reaction CHCC* → CCC* + H* on Si-terminated ZrSi2(021) (axes c < a < b) | r2SCAN+rVV10//rev-vdW-DF2 (remark: not checked against measurements) | energy of reaction with all species adsorbed separately 0.39 eV
an O vacancy near the interface of amorphous HfO2 on monolayer MoS2, 4.2 Å into the amorphous HfO2 from interface 1, at a site bonded to 3 Hf | HSE06+D3(BJ) (remark: one site in one model) | net spin moment, q = +2 0.00 Bohr magnetons | d(Hf–Hf), shortest across the vacancy in the +2 charge state 3.59 Å
polar Pca2₁ phase of ZrO2 with 3.12 cat.% Ca and compensating vacancies on 1.56% of O sites, ε_xx = ε_yy = 0% referred to the polar phase's (111) plane, this phase's own lowest-energy orientation, one SQS realization, Zr31CaO63 | DFT-LDA (remark: not checked against measurements) | pseudocubic short-axis length 5.023 Å | intermediate pseudocubic lattice parameter 5.050 Å | largest pseudocubic lattice parameter 5.214 Å
Si (#227), lanthanum interstitial at the Lomer edge dislocation, Burgers vector 1/2⟨110⟩, line along ⟨110⟩, glide plane (001), core structure: 5/7 ring, one defect per 15.4 Å of line | HSE06 on r2SCAN geometries (remark: the same calculation in r2SCAN missed its lab check; the clean core has a lower form, which was corrected for; the crystal between the cell's cores is strongly sheared) | defect–dislocation binding energy for q = +1, positive for attraction 3.95 eV | defect–dislocation binding energy for q = 0, positive for attraction 3.91 eV | defect–dislocation binding energy for q = -1, positive for attraction 4.10 eV
gas-phase reaction Pt(CH3)2(CO)2 → Pt(CH3)2(CO) + CO | r2SCAN-D4//PBE0-D3(BJ) (remark: not checked against measurements) | reaction enthalpy at 298 K 157.2 kJ mol⁻¹
two-atom system of uncharged Ga and Tl in free space, lowest-lying state found, classical elastic scattering, repulsive part of the interaction, vs. relative kinetic energy | scalar-relativistic MP2 (remark: not checked against measurements) | momentum transfer cross-section σ_mt at a collision energy of 100 eV 4.82 Å² | momentum transfer cross-section σ_mt at a collision energy of 300 eV 3.15 Å²
amorphous Si3N4 surface with 4.3 NH2 nm⁻² and 4.3 NH nm⁻², reaction N-H* + Ru(EtCp)(dmpd) → N-Ru(dmpd)* + EtCpH (Ru(EtCp)(dmpd) = (2,4-dimethylpentadienyl)(ethylcyclopentadienyl)ruthenium) at a full inhibitor layer of acetic acid (bound by AcOH + NH2* → C2H3O2* + NH3; 4.3 per nm²), 1.16 nm² supercell | ωB97M-V//r2SCAN+rVV10 (remark: not checked against measurements; its edge-sharing tetrahedra may be unusually reactive; one patch of a glass that a learned potential made; the slab has a lower form) | ΔE_r for non-interacting reactants going to non-interacting products 2.33 eV
Hg substituting for Al at the Σ7 (321)[-111] symmetric tilt grain boundary in fcc Al, GB coverage of one Hg atom per 0.30 nm², uniaxial strain along the GB normal at 0 K with no lateral strain, 52-site bicrystal supercell, shortest dimension 4.9 Å, 14 Å between GBs, zero strain at the solute-free bicrystal length, positive in tension | DFT (r2SCAN) | normal stress σ_n (ε = 14.25%) 7.3 GPa | normal stress σ_n (ε = 15%) 5.8 GPa
Zn-covered Co(0001) surface (atomic Zn adlayer), surface cell area 0.85 nm² | rev-vdW-DF2 (remark: not checked against measurements; lies above a mixture of thinner and denser layers in rev-vdW-DF2) | E_ads per adsorbate at 4.7 nm⁻² (average, negative = bound) -1.44 eV | E_ads per adsorbate at 7.1 nm⁻² (average, negative = bound) -1.50 eV | E_ads per adsorbate at 9.4 nm⁻² (average, negative = bound) -1.50 eV
SiHCH3* → CH3* + SiH* on the Si-terminated (10-11) surface of hexagonal MoSi2 | RPBE//rev-vdW-DF2 | E_TS − E_IS, with the adsorbed reactant as initial state 1.18 eV
an isolated pair of neutral Ge and I atoms, lowest electronic state found, relative to the separate atoms | scalar-relativistic LDA (remark: not checked against measurements) | potential energy of interaction with the atoms 0.7 Å apart 812.7 eV | potential energy of interaction with the atoms 0.8 Å apart 493.4 eV | potential energy of interaction with the atoms 0.9 Å apart 301.1 eV | potential energy of interaction with the atoms 1 Å apart 188.1 eV | potential energy of interaction with the atoms 1.1 Å apart 120.9 eV | potential energy of interaction with the atoms 1.2 Å apart 79.31 eV
a-InGaZnO4 cooled at a rate of 270 × 10¹² K/s, O atom (bonded to 2 In and 1 Ga; 3.95 Å from the defect) at interstitial H (charge -1; as H on metal; nearest metals Zn at 1.7 Å, In at 1.8 Å, Zn at 2.9 Å, Ga at 3.2 Å and In at 3.4 Å) | DFT (r2SCAN) (remark: such values missed their lab check; a learned potential made the glass; usually not the lowest form at this charge; includes a lasting rearrangement of the glass) | nuclear quadrupole coupling constant C_Q of ¹⁷O 4.74 MHz | EFG tensor asymmetry 0.68